Calculated properties

Q: What does r2SCAN give for In solute in HfN [Fm-3m] (rich limits set by the pure elements or spontaneous vacancies, ignoring other compounds) (remark: not checked against measurements)?
A: The Q_int (equilibrium, Hf-rich, from the most stable site) is 11.67 eV and the Q_int (equilibrium, N-rich, from the most stable site) is 12.56 eV.

Task: estimate the rev-vdW-DF2 result for the reaction Ni(CH3CH(CH3)NCHCHNC(CH3)CH3)* → Ni* + CH3CH(CH3)NCHCHNC(CH3)CH3* on Ni/Si-terminated NiSi(010) (axes b < a < c) (remark: this method missed its lab check; only an estimate, as no saddle converged).
Answer: transition-state energy relative to the adsorbed reactant 1.09 eV

Task: estimate the r2SCAN-D4/SMD//B3LYP-D4 result for the aqueous cleavage of the Si-Si bond of SiH2(NH2)-SiH3 (a cluster model of silicon-rich nitride) by F⁻ (3 further explicit waters, etchant at 1 mol/L, associative path) (remark: this method missed its lab check; the change with temperature is unreliable).
Answer: log10 of the pseudo-first-order Eyring rate constant per bond in s⁻¹ at 80 °C and 1 mol/L etchant 2.1

Task: estimate the r2SCAN+rVV10 result for lone yttrium adatom on suspended monolayer 1H-MoTe2 with one oxygen dopant replacing an Te atom of the upper face (where it lands from below).
Answer: net Bader charge of Y 1.18 e, Hirshfeld-partitioned spin magnetization on Y 1.05 μ_B, total spin magnetic moment 3 μ_B and minimum Y–Te distance 2.90 Å

Task: estimate the PBEsol (partly with r2SCAN force constants) + T-matrix and Boltzmann transport result for yttrium at the zinc position in ZnInGaO4 [R3m] (ordered model, charge +1, no free-carrier scattering, 1e20 defects/cm³) (remark: the same calculation in r2SCAN missed its lab check on dopants that give free carriers; the real, disordered material conducts heat much less well).
Answer: mode-averaged phonon scattering rate at 1.5 THz due solely to defect-induced mass disorder 0.095 ns⁻¹

Task: estimate the HSE06 result for antisite silicon on the hafnium sublattice paired with boron at the silicon position in hafnon (HfSiO4) (charge 0, spin 1/2, about C1 symmetry, nucleus: O with 1 Si at 1.59 Å and 1 Hf at 2.00 Å, 2.12 Å from the atom with the most spin) (remark: a lower, rearranged state exists).
Answer: smallest-magnitude principal value of the ¹⁷O hyperfine tensor -38.8 MHz, ¹⁷O principal hyperfine coupling constant (middle by magnitude) -39.8 MHz, ¹⁷O principal hyperfine coupling constant (largest in magnitude) -163 MHz and core spin-polarisation contribution to A_iso(¹⁷O) 34.0 MHz

Task: estimate the DLPNO-CCSD(T)/CBS//B3LYP-D4 plus ωB97M-V/SMD solvation result for the aqueous cleavage of the Ge-O bond of GeH2(SiH3)-OH (a cluster model of SiGe) by F⁻ (3 further explicit waters, etchant at 1 mol/L, associative path) (remark: this method missed its lab check; rough, as its top isn't a saddle).
Answer: log10 of the pseudo-first-order Eyring rate constant per bond in s⁻¹ at 25 °C and 1 mol/L etchant -3.5

Q: What does HSE06 on r2SCAN geometries give for an O atom (bonded to 1 In, 1 Ga and 2 Zn; 2.66 Å from the defect) at an O vacancy holding one H (charge -1; as H on metal; the missing O was bonded to 2 In and 1 Ga; nearest metals In at 1.9 Å, Ga at 1.9 Å, In at 2.4 Å, Zn at 2.6 Å and Zn at 3.3 Å) in amorphous In-Ga-Zn oxide (In:Ga:Zn = 2:1:3) (remark: such values missed their lab check; a learned potential made the glass; it may ionize in a larger cell; metals trap two of the electrons, and in HSE06 such forms are almost never as stable as charge +1)?
A: The ¹⁷O C_Q is 2.28 MHz.

Task: estimate the DD-PBE0 result for V_O in amorphous In-Zn-O (In:Zn = 2:1 at. ratio) (remark: a learned potential made the glass; not checked against measurements; some of its traps are shallow in r2SCAN, and may ionise in a larger cell; leaves out sites that trap nothing; at some sites another trap is over 1 eV lower).
Answer: σ[ε(+2/0)], site-to-site 0.30 eV and σ[ε(+2/0)] over sites, any downhill hops included for each charge state 0.28 eV

Q: What does HSE06 on r2SCAN+rVV10 geometries give for Mg-Ge codoped zincblende GaN with 8.33% and 8.33% of the cations replaced, respectively (stress-free, one quasi-random Ga40Mg4Ge4N48 cell) (remark: not checked against measurements)?
A: The VBM relative to wurtzite, aligned at the anions is 0.02 eV and the shift of the conduction band minimum from its wurtzite-phase value, referenced to the anions is -0.09 eV.

Task: estimate the PBEsol result for the band of the symmetric C-H stretch of CH3 bonded to N (the lower in wavenumber of 2 such; one mode per cell) at the reacting site after the step N-H* + Hf(NMe2)4 → N-Hf(NMe2)3* + HNMe2 on β-Si3N4(10-10) with 4.5 NH2 and 4.5 NH per nm² (1.3 nm² cell) (remark: the product may have lower forms).
Answer: average length of the stretching bonds 1.119 Å

Task: estimate the r2SCAN result for copper at the zinc position paired with aluminum at the zinc position in wurtzite ZnO (charge +1, Cs symmetry, local vibrational mode: the highest of 7, mainly a stretch of O-Al) (remark: its lab check passed, but had no case like this).
Answer: harmonic wavenumber shift Δν for ¹⁸O-for-¹⁶O substitution at one oxygen atom 1.77 Å from the defect's aluminum -20.4 cm⁻¹

Q: What does G0W0@ωB97X-D3(BJ)//ωB97X-D3(BJ) give for gaseous IrOF2 (name: difluorooxoiridium) (remark: not checked against measurements)?
A: The BE of occupied level 7 (levels counted from the highest, degeneracies grouped) is 15.6 eV, the BE of occupied level 8 (levels counted from the highest, degeneracies grouped) is 16.1 eV, the BE of occupied level 9 (levels counted from the highest, degeneracies grouped) is 16.5 eV, the BE of occupied level 10 (levels counted from the highest, degeneracies grouped) is 16.9 eV, the BE of occupied level 11 (levels counted from the highest, degeneracies grouped) is 17.3 eV and the BE of occupied level 12 (levels counted from the highest, degeneracies grouped) is 17.6 eV.

Q: What does HSE06 give for a fluorine interstitial in Al8SbAs7 [F-43m] (an ordered alloy) (remark: a lower state may be missing; this method missed its lab check)?
A: The maximum stable charge state, q_max is 1 e and the minimum stable charge state is -1 e.

Task: estimate the r2SCAN+rVV10 result for the etch reaction NiF2(s) + CH3OH(g) → NiF(OCH3)(g) + HF(g) of bulk NiF2 [P42/mnm].
Answer: overall reaction energy per atom removed 3.57 eV

Task: estimate the rev-vdW-DF2 result for the reaction BH3* + I* → BH2* + HI* on Mo(321) precovered with 6.3 I per nm² (1.11 nm² cell) (remark: not checked against measurements; an adsorbed state may be short-lived).
Answer: reaction energy at infinite separation of the adsorbed species 1.29 eV